DFT results

Q: What does PBEsol with a finer k-mesh on r2SCAN+rVV10 geometries give for a shorted FeCAP made of (111)-oriented Pca21 Hf<sub>0.5</sub>Zr<sub>0.5</sub>O<sub>2</sub> and Ru(0001) electrodes (6 cation planes thick, ordered alloy, hcp Ru strained to fit the film, abrupt single-domain model, polarization counted from cubic fluorite, with 1/2 F added for each outermost cation at its top interface) (remark: not checked against measurements)?
A: The energy of the up-polarized state relative to the down-polarized state is -0.31 J/m2.

Q: What does spin-polarized r2SCAN+rVV10 on geometries relaxed without spin give for a ferroelectric Pca2_1 Hf<sub>0.5</sub>Zr<sub>0.5</sub>O<sub>2</sub>(001) film sandwiched between Ti-terminated TiN(111) electrodes under short-circuit conditions (8 cation planes thick, ordered alloy, rock-salt TiN strained to fit the film, abrupt single-domain model, polarization counted from cubic fluorite, with 1/2 N added for each outermost cation at its top interface) (remark: not checked against measurements)?
A: The energy of the up-polarized state relative to the down-polarized state is 0.03 J/m2.

Q: What does PBEsol with a finer k-mesh on r2SCAN+rVV10 geometries give for a wurtzite Al<sub>0.67</sub>Sc<sub>0.33</sub>N(0001) capacitor with short-circuited Pt(111) electrodes (8 cation planes thick, ordered alloy with zigzag chains of the rarer cation, fcc Pt strained to fit the film, abrupt single-domain model, with 1/3 N removed and 1/3 O added for each outermost cation at its top interface) (remark: not checked against measurements)?
A: The energy of the up-polarized state relative to the down-polarized state is 0.00 J/m2.

Q: What does LDA on r2SCAN+rVV10 geometries give for a wurtzite Al<sub>0.67</sub>Sc<sub>0.33</sub>N(0001) capacitor with short-circuited Al(111) electrodes (8 cation planes thick, ordered alloy with zigzag chains of the rarer cation, fcc Al strained to fit the film, abrupt single-domain model, with 1 N added for each outermost cation at its top interface) (remark: not checked against measurements; an electrode reconstructed)?
A: The energy of the up-polarized state relative to the down-polarized state is 0.69 J/m2.

Task: estimate the RPBE on r2SCAN+rVV10 geometries result for the TiN/Al<sub>0.67</sub>Sc<sub>0.33</sub>N/TiN stack in short circuit ((0001)-oriented wurtzite film, Ti-terminated (111) electrodes) (8 cation planes thick, ordered alloy with zigzag chains of the rarer cation, rock-salt TiN strained to fit the film, single domain, with 1/3 N added for each outermost cation at its top interface) (remark: not checked against measurements; the electrode is strained by up to 5.6%; an interface reacted).
Answer: energy of the up-polarized state relative to the down-polarized state -0.77 J/m2

Task: estimate the RPBE on r2SCAN+rVV10 geometries result for a BaTiO<sub>3</sub>(001) thin-film capacitor (polar tetragonal P4mm phase) with Ir-terminated IrAl(001) electrodes at zero bias (short circuit) (16 cation planes thick, ending in TiO2 below and BaO above, CsCl-type IrAl strained to fit the film, abrupt single-domain model) (remark: not checked against measurements; the electrode is strained by up to 6.2%).
Answer: energy of the up-polarized state relative to the down-polarized state -1.15 J/m2

Task: estimate the r2SCAN+rVV10 result for an MFM capacitor at 0 V (ferroelectric: tetragonal P4mm PbTiO<sub>3</sub> (001), both electrodes: Pt (001)) (17 cation planes thick, ending in PbO, fcc Pt strained to fit the film, abrupt single-domain model, with Sr in place of all the outermost cations at its top interface) (remark: not checked against measurements).
Answer: energy of the up-polarized state relative to the down-polarized state 0.40 J/m2

Q: What does spin-polarized r2SCAN+rVV10 on geometries relaxed without spin give for a shorted capacitor of tetragonal (P4mm) BaTiO3 (001) between SrO-ended SrRuO3(001) electrodes (17 cation planes thick, ending in TiO2, cubic perovskite SrRuO3 strained to fit the film, abrupt single-domain model, with Hf in place of all the outermost cations at its top interface) (remark: not checked against measurements)?
A: The energy of the up-polarized state relative to the down-polarized state is 0.04 J/m2.

Task: estimate the r2SCAN+rVV10 result for a short-circuited thin-film capacitor of (001)-oriented P4mm PbTiO<sub>3</sub> contacted by the SrO planes of two SrRuO<sub>3</sub>(001) electrodes (17 cation planes thick, ending in TiO2, cubic perovskite SrRuO3 strained to fit the film, abrupt single-domain model, with Hf in place of all the outermost cations at its top interface) (remark: not checked against measurements).
Answer: energy of the up-polarized state relative to the down-polarized state 0.37 J/m2

Task: estimate the r2SCAN+rVV10 result for an MFM capacitor at 0 V (ferroelectric: tetragonal P4mm KNbO<sub>3</sub> (001), both electrodes: Al (001)) (16 cation planes thick, ending in NbO2 below and KO above, fcc Al strained to fit the film, abrupt single-domain model) (remark: not checked against measurements; an electrode reconstructed).
Answer: energy of the up-polarized state relative to the down-polarized state 0.03 J/m2

Task: estimate the PBEsol with a finer k-mesh on r2SCAN+rVV10 geometries result for a PbTiO<sub>3</sub>(001) thin-film capacitor (polar tetragonal P4mm phase) with Ir-terminated IrAl(001) electrodes at zero bias (short circuit) (16 cation planes thick, ending in TiO2 below and PbO above, CsCl-type IrAl strained to fit the film, abrupt single-domain model) (remark: not checked against measurements; the electrode is strained by up to 8.3%).
Answer: energy of the up-polarized state relative to the down-polarized state -0.59 J/m2

Task: estimate the LDA on r2SCAN+rVV10 geometries result for a shorted capacitor of tetragonal (P4mm) BaTiO3 (001) between TiC(001) electrodes (16 cation planes thick, ending in TiO2 below and BaO above, rock-salt TiC strained to fit the film, abrupt single-domain model) (remark: not checked against measurements; the electrode is strained by up to 8.2%).
Answer: energy of the up-polarized state relative to the down-polarized state 0.27 J/m2

Task: estimate the spin-polarized r2SCAN+rVV10 on geometries relaxed without spin result for an MFM capacitor of tetragonal (P4mm) BaTiO<sub>3</sub> (001) with its TiN(001) top and bottom electrodes shorted (16 cation planes thick, ending in TiO2 below and BaO above, rock-salt TiN strained to fit the film, abrupt single-domain model) (remark: not checked against measurements; the electrode is strained by up to 6.1%).
Answer: energy of the up-polarized state relative to the down-polarized state 1.01 J/m2

Q: What does PBEsol with a finer k-mesh on r2SCAN+rVV10 geometries give for a shorted capacitor of polar (Pca21) Hf0.5Zr0.5O2 (001) on W(110) and under Mo(110) (8 cation planes thick, ordered alloy, bcc W and bcc Mo strained to fit the film, abrupt single-domain model, polarization counted from cubic fluorite) (remark: not checked against measurements)?
A: The energy of the up-polarized state relative to the down-polarized state is 0.15 J/m2.

Q: What does PBEsol with a finer k-mesh on r2SCAN+rVV10 geometries give for a shorted FeCAP made of (001)-oriented Pca21 Hf<sub>0.5</sub>Zr<sub>0.5</sub>O<sub>2</sub> and W(110) electrodes (8-cation-layer ordered-alloy film, bcc-W electrodes strained to the film lattice, monodomain, sharp interfaces, P relative to cubic fluorite, top interface with 1/2 extra O per terminal cation) (remark: not checked against measurements)?
A: The energy of the up-polarized state relative to the down-polarized state is -0.06 J/m2.

Task: estimate the RPBE on r2SCAN+rVV10 geometries result for a BaTiO<sub>3</sub>(001) thin-film capacitor (polar tetragonal P4mm phase) with Ru-terminated RuAl(001) electrodes at zero bias (short circuit) (16 cation planes thick, ending in TiO2 below and BaO above, CsCl-type RuAl strained to fit the film, abrupt single-domain model) (remark: not checked against measurements; the electrode is strained by up to 5.9%).
Answer: energy of the up-polarized state relative to the down-polarized state 0.35 J/m2